First-principles data

We ran r²SCAN on the orthorhombic AuGa (100) surface in No. 62 (12.4 Å thin film) and found that its work function is 4.56 eV.
We ran GGA-PBE on a (100) slab of Fe2Co5 (≈8-Å-thick layer, film plane {310} in the underlying cubic frame, outermost Fe exchanged for Ru) and found that its work function is 4.52 eV.
We ran optB88-vdW on the (100) surface of ZrTiSi2 in Pmn21 (5.6 Å film) and found that its work function is 4.12 eV.
We ran GGA-PBEsol on the orthorhombic PdNiGe (100) surface in No. 31 (5.8 Å thin film) and found that its work function is 4.75 eV.
When an isolated sheet of GeTeSe is calculated with r²SCAN, the work function is 5.35 eV.
We ran vdW-DF on the rhombohedral Li4MgHg2Ge (11-20) surface in No. 160 (4.6 Å thin film) and found that its work function is 3.06 eV.
We ran GGA-PBEsol on the (0001) surface of Rh3Al in P63/mmc (8.6 Å film) and found that its work function is 4.87 eV.
When the ThCr2Si2-type LaPd2As2 (100) surface (4.3 Å thin film) is calculated with r²SCAN, the work function is 4.64 eV.
We ran GGA-PBEsol on a (100) slab of VO2 (thickness ~9 Å, S replacing the outermost O atoms) and found that its work function is 5.89 eV.
When the monoclinic Pb4SSeTe2 (010) surface in No. 12 (6.6 Å thin film) is calculated with GGA-PBEsol, the work function is 4.39 eV.
We ran revPBE on the B2 RuAl (110) surface (8.4 Å thin film) and found that its work function is 4.57 eV.
As measured, NiSi (Pnma) has a work function of 4.82 eV. When the orthorhombic NiSi (100) surface in No. 59 (8.8 Å thin film) is calculated with r²SCAN, the work function is 4.86 eV.
When the tetragonal NiAg2Al3 (110) surface in No. 123 (6.3 Å thin film) is calculated with LDA, the work function is 4.55 eV.
When the (100) surface of OsSb2 in Pnnm (11.9 Å film) is calculated with MS2, the work function is 4.67 eV.
We ran r²SCAN on Bi substituting for Sn in a sheet of TiSnS2Se2 (25% Bi) (remark: doubtful) and found that its work function is 6.21 eV.
Measurements on HfN (Fm-3m) find a work function of 3.7 eV. When the rocksalt HfN (001) surface in No. 225 (13.6 Å thin film) is calculated with r2SCAN+D3(BJ)-ATM, the work function is 2.12 eV.